Calculated properties

an isolated pair of neutral Tc and Re atoms (lowest electronic state found, the interaction energy over the bare nuclei's repulsion) was studied in scalar-relativistic r²SCAN (remark: not checked against measurements; r2SCAN's free Tc atom has a configuration that isn't the lowest in CCSD(T); lacks spin-orbit coupling, which matters here), where its screening function (1.8 Å apart) equals -6.96e-05 and its screening function (2 Å apart) equals -0.000129. An O atom (in C3H9O4Si; bonded to 2 O) of the adsorbed product of the step O-SiHMe(OEt)* + O3 → O-SiMe(OEt)(OOOH)* (earlier: SiHMe(OEt)2 binds at O-H and loses OEt as EtOH) on α-cristobalite SiO₂ (101) with silanol number α_OH = 4.9 nm⁻² (single silanols) (0.61 nm⁻² coverage) was studied in r²SCAN ΔSCF on r²SCAN+rVV10 geometries (remark: not checked against measurements; the product may have lower forms), where its initial-state part of the O 1s shift (relative to O bonded to 2 O in gaseous O3) equals -4.18 eV. The band of the bend of CH bonded to two C and Ru (mixed with the C-C stretch of CH bonded to two C and Ru; the highest in wavenumber of 7 such; 2 modes per cell) at the reacting site after the step RuCp2 → Ru(C5H5)* + C5H5* on uncovered (0001) face of ruthenium (supercell cross-section 1.0 nm²) was studied in r²SCAN+rVV10 (remark: not checked against measurements; the product may have lower forms), where its infrared intensity (per cell, field normal to the surface) equals 0.0 km/mol. An In atom (bonded to 5 O; 3.17 Å from the defect) at an O vacancy (charge 0; the missing O was bonded to 2 In and 1 Ga; nearest metals Ga at 1.5 Å, In at 1.9 Å, In at 2.4 Å, In at 3.2 Å and Ga at 3.3 Å) in amorphous InGaO_x (In/Ga = 2/1) was studied in r²SCAN (remark: not checked against measurements; a learned potential made the glass; with the core hole its sign may differ), where its initial-state In 1s binding-energy shift (relative to its element's mean in the defect-free film) equals 0.28 eV and its initial-state In 1s binding-energy shift (relative to the same atom without the defect) equals 0.02 eV. an additional H atom in a-Ru₃₇Ta₃₇N₂₆ (in one cell, at the highest saddle of the easiest endless path, with nearby atoms Ru 1.67, Ta 1.78, Ta 1.81 Å away) was studied in r²SCAN (remark: a learned potential made the glass), where its Bader charge of H equals -0.50 e, its rough partial volume of H equals 4.5 Å³ and its largest displacement of a host atom (one of Ru) equals 0.22 Å. Within r²SCAN with HSE06 band edges, Ru on Si's site in HfSiO4 [I41/amd] (in the growth that favours it most, with chemical potentials relative to the elements of -1.39 eV for Ru and -7.1 eV for Si) (remark: not checked against measurements) is found to have a formation energy with Fermi level at valence band top (charge +3) of -1.25 eV, a formation energy with Fermi level at valence band top (charge +2) of -1.04 eV, a formation energy with Fermi level at valence band top (charge +1) of 0.60 eV, a formation energy with Fermi level at valence band top (charge -1) of 7.11 eV, a formation energy with Fermi level at valence band top (charge -2) of 12.49 eV and a formation energy with Fermi level at valence band top (charge -3) of 17.90 eV. Within HSE, a pair made of nitrogen at the oxygen position and tin at the gallium position in beta-Ga₂O₃ [C2/m] (charge +1, spin 1/2, on the Ga site with 6 O at a mean 2.00 Å and the O site with 3 Ga at a mean 1.87 Å, about Cs symmetry, nucleus: Ga with 6 O at 1.93 to 2.09 Å, 3.42 Å from the atom with the most spin) (remark: the isotropic part lacks core polarization) is found to have a principal ⁶⁹Ga hyperfine value (smallest in size) of -4.60 MHz, a principal ⁶⁹Ga hyperfine value (middle in size) of -5.74 MHz and a principal ⁶⁹Ga hyperfine value (largest in size) of -5.75 MHz. a shorted metal-ferroelectric-metal structure of Pca2_1 Hf₀.₅Zr₀.₅O₂(001) with W(110) as top and bottom electrodes (8 cation planes thick, ordered alloy, bcc W strained to fit the film, single domain, polarization counted from cubic fluorite, with Ge in place of all the outermost cations at its top interface) was studied in RPBE on r²SCAN+rVV10 geometries (remark: not checked against measurements; an interface reacted), where its difference between the polarities in the two interfaces' mean electron barrier (polarized up minus down) equals -0.88 eV and its energy difference between the polarities (polarized up minus down) equals 0.05 J/m². Within optB88-vdW//rev-vdW-DF2, the HCHO* → HCO* + H* step on the (111) facet of Rh precovered with 1.3 hfac per nm² (1.57 nm² cell, hfac: hexafluoroacetylacetonate) (remark: the same calculation in rev-vdW-DF2 missed its lab check on clean surfaces' barriers; the clean surface's cell may differ in width) is found to have an energy of the transition state less that on the clean surface, both relative to the gas of -0.09 eV. Within PBEsol on HSE06 geometries, a pair made of a magnesium substitutional and a nitrogen substitutional in C [Fd3̄m] (charge 0, spin 1/2, about Cs symmetry, nucleus: C with 4 C at 1.52 to 1.55 Å, 2.29 Å from the atom with the most spin) (remark: not a gapped ground state in this method) is found to have an isotropic ¹³C hyperfine coupling a of 22.0 MHz, an axial ¹³C hyperfine coupling b (A∥ = a + 2b) of 4.00 MHz and a net spin on the atom (in its Voronoi cell) of 0.031 electrons. The band of the Si-Cl stretch of Cl bonded to Si (2 modes per cell) at the reacting site after the step SiH2Cl2(g) → SiH2Cl* + Cl* (at the two atoms of one dimer (bare Si and bare Si)) on otherwise H-terminated Si(001)-2×1 (supercell cross-section 2.4 nm²) was studied in GGA-PBEsol (remark: the product may have lower forms), where its harmonic wavenumber (intensity-weighted mean) equals 528 cm-1. An O atom (bonded to 2 In and 2 Zn; 2.93 Å from the defect) at an O vacancy (charge +2; the missing O was bonded to 1 In and 3 Zn; nearest metals Zn at 2.1 Å, Zn at 2.3 Å, In at 2.6 Å, Zn at 2.9 Å and Zn at 2.9 Å) in amorphous InZnO_x (In/Zn = 1/2) was studied in r²SCAN (remark: such values missed their lab check; a learned potential made the glass), where its quadrupole coupling C_Q of ¹⁷O equals -3.13 MHz and its field-gradient asymmetry η equals 0.31. Within HSE06 on r²SCAN geometries, an O atom (bonded to 2 Ga and 1 Zn; 3.36 Å from the defect) at an O vacancy (charge 0; the missing O was bonded to 1 In, 2 Ga and 1 Zn; nearest metals In at 1.6 Å, Ga at 2.0 Å, Zn at 2.1 Å, Ga at 2.2 Å and Zn at 3.6 Å) in amorphous In-Ga-Zn oxide (In:Ga:Zn = 1:3:2) (remark: such values missed their lab check; a learned potential made the glass) is found to have a quadrupole coupling C_Q of ¹⁷O of 3.81 MHz. Within r²SCAN on r²SCAN+rVV10 geometries, a surface O atom (bonded to 3 La, and to Hf of the adsorbate; 1.0 Å below the adsorbate-free surface's top heavy atom) beside the adsorbed product of the step O-Hf(C5H5)(NMe2)2* + H2O → O-Hf(C5H5)(NMe2)(OH)* + HNMe2 (earlier: HfCp(NMe2)3 binds at O-H and loses NMe2 as HNMe2) on La₂O₃(0001) (hexagonal, hydroxylated, 10.0 OH/nm²) (0.83 nm⁻² coverage) (remark: one of several forms of this termination; the surface is metastable, as it has a lower form; the product may have lower forms; a little less sure, as it converged slowly) is found to have a Bader charge of O (with the core hole, counting its charge) of -0.81 e. GaN (P63mc) at a doping level of 1.2×10²¹ cm⁻³ (2.78% substitution of Ga by Y) (neutral dopants in a periodic supercell, undoped r2SCAN lattice parameters, without SOC) was studied in HSE06 on r²SCAN geometries (remark: this method missed its lab check), where its calculated change in the band gap on doping (between the host-like band edges) equals 0.086 eV. Within HSE06-D3//r²SCAN+rVV10, SOCl₂ adsorbed on the clean m-HfO₂(1̄11) surface (not dissociated, surface concentration 0.76E14 cm-2) (remark: not checked against measurements; partly dissociated, with a bond stretched by over 18%; at best metastable, as a reacted form is lower in r2SCAN+rVV10) is found to have an adsorption energy (negative if bound) of -2.24 eV. the reaction SiCl(CH3)3* → SiCl(CH3)2* + CH3* on Cu(111) was studied in rev-vdW-DF2 (remark: not checked against measurements), where its reaction energy (each species adsorbed separately) equals 0.53 eV. Strontium at the zirconium position in hafnium zirconium oxide HfZrO₄ [P1̄] (ordered alloy, at the chemical-potential limit that minimizes the defect formation energy, μ_Sr = -5.72 eV and μ_Zr = -9.04 eV referenced to the elements) was studied in r²SCAN with HSE06 band edges + a polaron self-interaction correction (remark: not checked against measurements), where its formation energy with Fermi level at valence band top (charge -1) equals 5.46 eV. the gas-phase ligand exchange Pt(CH3)3Cp + SiH3N(CH3)2 → Pt(N(CH3)2)(CH3)2Cp + SiH3CH3 was studied in transition-state theory with Eckart tunneling on ωB97M-V//ωB97X-D3(BJ) (remark: not checked against measurements), where its log10 of the rate constant in cm³ molecule⁻¹ s⁻¹ (100 °C, high-pressure limit) equals -43.4, its log10 of the rate constant in cm³ molecule⁻¹ s⁻¹ (200 °C, high-pressure limit) equals -37.9, its log10 of the rate constant in cm³ molecule⁻¹ s⁻¹ (300 °C, high-pressure limit) equals -34.2 and its log10 of the rate constant in cm³ molecule⁻¹ s⁻¹ (400 °C, high-pressure limit) equals -31.6. the twin boundary in TaN (WC-type, twin plane (404̄3)) was studied in r²SCAN (remark: a lower structure may exist), where its shortest N-N distance equals 2.60 Å, its shortest N-Ta distance equals 2.00 Å and its shortest Ta-Ta distance equals 2.74 Å. The band of the wag of H bonded to Mo and Si (one mode per cell) at the reacting site before the step SiH3* → SiH2* + H* (earlier: SiH4 dissociates at its bond to H) on bare Mo(110) (1.1 nm² cell) was studied in rev-vdW-DF2 (remark: not checked against measurements), where its infrared intensity (per cell, field normal to the surface) equals 0.0 km/mol. Within r²SCAN, Sb interstitial in a-AlN (charge state 0, ground-state site in each structural model, averaged over models) (remark: a learned potential made the glass; charge or spin leaves the guest in some cells) is found to have a Bader charge of Sb of -0.11 e and a net spin moment of 1 μB. Within r²SCAN, Cl at a vacancy of Al near Al on Sc's site in Sc-Al compound ScAl [Pm3̄m] (remark: may depend on the cell's size) is found to have a distance from the Cl defect atom to the nearest Al site of the perfect lattice of 1.22 Å. Within HSE, V_O near the Al₂O₃/GaAs(001) interface (Ga-terminated GaAs) (1.3 Å into the amorphous Al2O3 from interface 2, the lower cation-terminated (001) face of GaAs against Al2O3, at a site bonded to 2 Al + 1 Ga) (remark: one site in one model; this method missed its lab check) is found to have an isotropic Ga-69 hyperfine coupling of the atom with the most spin (charge state +1) of 2697.3 MHz.